An O atom (in C5H9O2; bonded to H and C; donating an H bond to O) of reacted acetylacetone (enol) (turned into C5H9O2 (with H from the slab, on Si)) on Si(111) with a full monolayer of H, one bound to each top Si atom (coverage 0.87 per nm²) was studied in r²SCAN on r²SCAN+rVV10 geometries (remark: other products may be lower), where its Bader charge on O in the ground state equals -1.23 e, its q_Bader(O) with the core hole (hole charge included) equals -0.75 e and its Bader electrons gained by the adsorbate upon core-hole creation (overestimates the charge transfer) equals 0.11.
A substitutional Mo impurity at the Y site (Mo_{Y}) in rhombohedral YOF in R-3m, No. 166 (with the pure elements as reservoirs) was studied in HSE06 (remark: a hybrid suits this metal reservoir poorly; not checked against measurements), where its defect formation energy at mid-gap equals 6.31 eV, its most stable charge state with the Fermi level at midgap equals 1 e, its formation energy at the VBM for charge state +3 equals -1.63 eV, its formation energy at the VBM for charge state +2 equals 0.34 eV, its formation energy at the VBM for charge state +1 equals 3.00 eV and its formation energy at the VBM for charge state 0 equals 7.41 eV.
Within r²SCAN on r²SCAN+rVV10 geometries, one Xe atom in amorphous SiOCN containing 11 atomic percent hydrogen (modeled as Si40O40N18C10H14) (at one cell's bottleneck, in a ring of 7 Si, 2 N and 5 O atoms, centred 1.79 Å from the nearest atom of the undisturbed glass, closest contact Xe to O 2.66 Å) (remark: not checked against measurements; the glass is a bond-switching model) is found to have a permeation barrier (highest point on the lowest-barrier path through the glass, relative to the free gas) of 5.15 eV and an E_TS − E_min for diffusion (TS: highest point of the easiest path through the glass, min: lowest-energy site) of 5.26 eV.
Within LAK on r²SCAN geometries, a Zn atom (bonded to 4 O; 2.54 Å from the defect) at interstitial H (charge -1; as a hydroxyl; nearest metals Ga at 2.4 Å, Ga at 2.5 Å, Zn at 2.5 Å, Ga at 2.6 Å and In at 2.7 Å) in amorphous InGaZnO4 (cooled at 3 K/ps) (remark: such values missed their lab check; a learned potential made the glass; metals trap two of the electrons, and in HSE06 such forms are almost never as stable as charge +1; includes a lasting rearrangement of the glass) is found to have a ⁶⁷Zn C_Q of 15.1 MHz.
Within ωB97M-V//ωB97X-D3(BJ), the gas-phase dissociative ionization e⁻ + InF(OH) → In(OH)⁺ + F + 2 e⁻ (remark: not checked against measurements) is found to have an E_th (thermochemical, 0 K) of 11.94 eV.
Within rev-vdW-DF2, adsorbed CNH on N/Ti-terminated TiN(100) is found to have a minimum adsorbate–surface C–N distance of 1.40 Å, a minimum adsorbate–surface C–Ti distance of 2.12 Å, a minimum adsorbate–surface N–Ti distance of 2.25 Å, a C–N bond length in the adsorbate of 1.33 Å and a N–H bond length in the adsorbate of 1.03 Å.
Within DD-PBE0 on HSE06 geometries, a P–O defect pair (P_{Si}–O_{i}) in α-quartz SiO2 in P3_221, No. 154 (charge 0, spin 1/2, about C2 symmetry, nucleus: O with 1 P at 1.57 Å, part of the defect and with the most spin) is found to have a ¹⁷O A_iso of -52.2 MHz, a ¹⁷O dipolar hyperfine coupling T (A∥ = a_iso + 2T) of -135 MHz, a nuclear quadrupole coupling constant of ¹⁷O of -11.5 MHz and a Voronoi spin population of the atom of 0.846 electrons.
The reaction Hf* + 2 In(CH3)3(g) → [2 In in Hf's place, with 2 CH3 adsorbed]* + Hf(CH3)4(g) at a top Hf atom (originally bonded to 6 O) on clean monoclinic HfO2(-111) surface (1.31 nm² cell) was studied in RPBE//r²SCAN+rVV10 (remark: not checked against measurements), where its energy of reaction for the conversion equals 3.75 eV.
Br-substituted, OH-terminated amorphous Al2O3 (rearranged, 1.8 OH nm⁻² replaced) (1.11 nm² cell) was studied in RPBE//r²SCAN+rVV10 (remark: a rebuilt layer, which a real surface needn't reach; one patch of a glass that a learned potential made), where its surface-modification-induced change in vacuum level relative to the electrostatic potential at the slab center equals 1.41 eV.
Within HSE06, F on O's site in HfZrO4 in Pc (polar orthorhombic phase, Hf and Zr in alternate (001) planes, charge 0, spin 1/2, on the O site with 1 Hf and 2 Zr at a mean 2.11 Å, about C1 symmetry) is found to have a combined contribution of all fluorine atoms to the net spin magnetisation of 0.02 electrons, a combined contribution of all hafnium atoms to the net spin magnetisation of 0.11 electrons, a combined contribution of all oxygen atoms to the net spin magnetisation of 0.28 electrons and a combined contribution of all zirconium atoms to the net spin magnetisation of 0.59 electrons.
the aqueous reaction HF + Si(OH)3(OAl(OH)2(H2O)) → Si(OH)4 + AlF(OH)2(H2O) (undissociated molecules at 1 mol/L in pure water, no explicit solvent) was studied in LC-ωPBE-D3(BJ)/SMD//B3LYP-D4 (remark: checked against only a few measurements; the continuum hydrates HF too weakly), where its reaction Gibbs energy Δ_rG at 25 °C equals -38.7 kJ mol⁻¹.
the conversion of adsorbed CH3C(O)2CHC(CH2)O and adsorbed oxygen into adsorbed CH3C(O)2CHC(CH)O and adsorbed OH on Ru(10-15) was studied in optB88-vdW//rev-vdW-DF2 (remark: not checked against measurements), where its reaction energy with each species adsorbed separately equals 0.85 eV.
the gas-phase reaction TaCl5 + H2O2 → Ta(OOH)Cl4 + HCl was studied in PW6B95-D3(BJ)//ωB97X-D3(BJ) (remark: the same calculation in ωB97M-V missed its lab check on transition metals' reaction enthalpies), where its 298 K reaction enthalpy equals -15.8 kJ mol⁻¹.
gaseous GaClBr2 (name: dibromochlorogallium) was studied in B2GP-PLYP-D3(BJ)//ωB97X-D3(BJ), where its IE_v equals 10.95 eV.
acetylacetonate dissociation into CH3C(O)CC(CH3)O and H on the Al/Ni-terminated (110) surface of NiAl (acac: acetylacetonate) was studied in RPBE//rev-vdW-DF2, where its E_a from the adsorbed reactant equals 0.84 eV.
Within r2SCAN, a substitutional F impurity at the N site (F_{N}) in wurtzite GaN (net spin 0 μB at charge +2 and 1 μB at charge +1) (remark: one charge is never the lowest (negative U); one vibration describes it poorly; such values missed their lab check) is found to have a Huang–Rhys factor in charge state +2, starting from the geometry of charge state +1 of 35, an effective phonon energy ħΩ in charge state +2, along the +2/+1 configuration coordinate of 30 meV, an effective phonon energy ħΩ in charge state +1, along the +2/+1 configuration coordinate of 26 meV and a PL FWHM (0 K, hole capture, initial charge +1) of 0.48 eV.
Cu in place of one Si atom 3.1 Å below the Si-terminated PtSi(011) surface (axes b < a < c) was studied in rev-vdW-DF2, where its perpendicular height of copper measured from the outermost atoms of the clean surface equals -3.13 Å, its off-site relaxation distance of copper equals 0.09 Å, its Cu–Pt NN distance equals 2.53 Å, its Cu–Si NN distance equals 2.66 Å, its Bader net atomic charge Q(Cu) equals 0.23 e and its Δr_max (host atoms) equals 0.16 Å.
the reaction TiBr2* + H* → TiBr* + HBr* on Al-terminated Al3Ti(110) was studied in harmonic transition-state theory on optB88-vdW//rev-vdW-DF2 (remark: the same calculation in rev-vdW-DF2 missed its lab check on barriers), where its log10 of the site-normalized forward rate constant in s⁻¹ at unit coverages, 200 °C equals -10.0, its log10 of the site-normalized forward rate constant in s⁻¹ at unit coverages, 300 °C equals -5.9 and its log10 of the site-normalized forward rate constant in s⁻¹ at unit coverages, 400 °C equals -2.9.
Within harmonic transition-state theory on optB88-vdW//rev-vdW-DF2, the reaction Cu(hfac)(vtms)* + O* → Cu(CF3C(O)CC(CF3)O)(vtms)* + OH* on Cu(111) (hfac: hexafluoroacetylacetonate, vtms: vinyltrimethylsilane, SiC5H12) (remark: the same calculation in rev-vdW-DF2 missed its lab check on barriers) is found to have a log10 of the site-normalized forward rate constant in s⁻¹ at unit coverages, 200 °C of -1.8, a log10 of the site-normalized forward rate constant in s⁻¹ at unit coverages, 300 °C of 0.7, a log10 of the site-normalized forward rate constant in s⁻¹ at unit coverages, 400 °C of 2.4 and a base-10 logarithm of the per-site reverse rate constant in s⁻¹ at 300 °C and unit coverages of 0.9.
gaseous AgS (name: silver monosulfide) was studied in ωB97M-V without VV10//ωB97X-D3(BJ) (remark: not checked against measurements), where its static isotropic electronic polarizability α_iso equals 7.81 Å3.
An ordered monolayer of the thiol C11H24S (R-SH → RS* + ½ H2, R = undecyl) on bare Mo(110) (4.77 molecules per nm², 1 per cell) was studied in optB88-vdW on rev-vdW-DF2 geometries (remark: this kind of calculation missed its lab check; such changes were mostly too negative; noisy by about 0.05 eV), where its work function shift relative to the uncoated surface equals -2.09 eV.
Within PBEsol, GaAs in F-43m, No. 216 (in hydrostatic tension) is found to have a hydrostatic stress σ_h (tension positive) at 0.8% average linear strain of 1.56 GPa, a hydrostatic stress σ_h (tension positive) at 2% average linear strain of 3.57 GPa, a hydrostatic stress σ_h (tension positive) at 4% average linear strain of 6.16 GPa, a hydrostatic stress σ_h (tension positive) at 6% average linear strain of 7.97 GPa, a hydrostatic stress σ_h (tension positive) at 8% average linear strain of 9.23 GPa and a hydrostatic stress σ_h (tension positive) at 10% average linear strain of 10.0 GPa.
An O atom (bonded to 1 H at 0.96 Å and 1 Ge at 1.74 Å with an angle of 116°; 4.9 Å into the amorphous GeO2 from the interface) in a stack of GeO2-on-germanium system with (001) substrate orientation was studied in PBEsol ΔSCF on HSE06 geometries (remark: atoms' shifts narrowly missed their lab check; one small model of the interface), where its O 1s CLS vs. mean BE inside a-GeO2 equals 0.47 eV, its initial-state O 1s CLS (vs. a-GeO2 interior average) equals -0.28 eV and its electronic relaxation contribution to the O 1s BE shift from the average over interior oxygen atoms of the amorphous GeO2 equals 0.75 eV.
Within r2SCAN, oxygen-vacancy–hydrogen complex near the interface of an amorphous HfO2 film on amorphous In3GaZn2O8 (0.5 Å into the amorphous In3GaZn2O8 from interface 1) (remark: one site in one model; a lower structure may be missing; the passivant doesn't stay bonded at the defect; not checked against measurements) is found to have a reaction energy of passivation with H2 as the atomic reservoir, E_F at midgap of amorphous In3GaZn2O8 (negative if exothermic) of -0.89 eV.
Within rev-vdW-DF2//r²SCAN+rVV10, the reaction Si-H* + BCl3 → Si-BCl2* + HCl (ligand exchange on a hydrogen-ended surface) on H-terminated Si0.5Ge0.5(100)-(2×1) with one H per dimer atom (1.22 nm² cell) (remark: not checked against measurements; one random arrangement of the alloy) is found to have a pre-reaction adsorption energy, negative when bound of -0.27 eV, a reaction energy with both reactants and products at infinite separation of 0.51 eV, an energy change from separated reactants to products still adsorbed on the surface of 0.35 eV and a desorption energy of the gaseous product of 0.16 eV.
Within B3LYP-D4/C-PCM, the transition state in the aqueous cleavage of the Ga-O bond of Ga(OH)2(H2O)-OSi(OH)3 (a cluster model of a silicate of Ga) by OH⁻ (3 further explicit waters, etchant at 1 mol/L, hydrolysis; at this point: Ga-O breaks and 2 H transfers) is found to have a d(Ga–O) for the bond to the leaving group of 2.133 Å and a modulus of the imaginary frequency ω_i of 1227 cm⁻¹.
Within PBEsol, wurtzite-type AlN with magnesium substituted on 16.7% and hafnium on 16.7% of the cation sites ((0001) film at +2% biaxial strain, one quasi-random Al32Mg8Hf8N48 cell, single domain) (remark: not checked against measurements) is found to have an elastic stiffness C11 of 275 GPa, an elastic stiffness C12 of 124 GPa, an elastic stiffness C13 of 120 GPa, an elastic stiffness C33 of 155 GPa and an elastic stiffness C44 of 105 GPa.
the gas-phase ion-pair formation e⁻ + CF3OCF=CF2 → CF2CFO⁻ + CF3⁺ + e⁻ (parent molecule: perfluoro(methyl vinyl ether)) was studied in B2GP-PLYP-D3(BJ)//ωB97X-D3(BJ) (remark: not checked against measurements), where its E_th (thermochemical, 0 K) equals 9.25 eV.
Within PBEsol on HSE06 geometries, a N–H defect pair (N_{O}–H_{i}) in beta-Ga2O3 in C2/m, No. 12 (charge +1, spin 1/2, on the O site with 3 Ga at a mean 1.87 Å, about C1 symmetry, nucleus: Ga with 3 O at 1.83 to 1.87 Å and 1 N at 1.89 Å, 1.89 Å from the atom with the most spin) (remark: this charge is never the stable one; the isotropic part lacks core polarization) is found to have a gallium-69 contact hyperfine constant of -110 MHz and a ⁶⁹Ga anisotropic hyperfine parameter b (A∥ = a + 2b) of 2.64 MHz.
Tricarbonyl(trimethylenemethane)ruthenium adsorbed on a full inhibitor layer of acetic acid (bound by AcOH + OH* → C2H3O2* + H2O; 3.8 per nm²), less one molecule per cell, on disordered RuO2 on Ru(0001) with an OH density of 3.8 nm⁻² (ruthenium native-oxide model) (1.57 nm² cell, gas at 10 Pa) was studied in transition-state theory on optB88-vdW//r²SCAN+rVV10 (remark: not checked against measurements; its electronic state is in doubt; one patch of a glass that a learned potential made; the reference layer relaxed to a lower form; with estimated vibrations), where its lg θ_eq for molecular adsorption at 250 °C, with no reactions considered equals -5.5.
Within LAK on r²SCAN geometries, Sn-substituted InP (F-43m, 3.7% Sn occupancy on the In site, 7.3×10²⁰ cm⁻³) (periodic array of neutral dopants, at the undoped r2SCAN+rVV10 lattice, no spin-orbit coupling) (remark: not checked against measurements; its carriers are neither clearly free nor bound) is found to have a ΔE_V on doping (host-core aligned) of -0.036 eV, a VBM spectral weight of 99 % and a Sn character of the VBM of 0.5 %.
Within transition-state theory on rev-vdW-DF2//r²SCAN+rVV10, the reaction AsH3 → AsH2* + H* (with the H going to the surface's N, opening one of the surface's Si-N bonds) on amorphous Si3N4 surface with 4.3 NH2 nm⁻² and 4.3 NH nm⁻² (1.16 nm² cell, gas at 10 Pa) (remark: this method missed its lab check on sticking probabilities; its edge-sharing tetrahedra may be unusually reactive; one patch of a glass that a learned potential made; the slab has a lower form) is found to have an Arrhenius parameter E_a for the rate constant from the adsorbed state at 250 °C of 1.10 eV, a log10(k/s⁻¹) from the adsorbed state at 250 °C of 1.7, a log10(k_rev/s⁻¹) at 250 °C of 5.4 and a log10 of the forward rate per site in s⁻¹ at 250 °C, ignoring the reverse reaction of -6.8.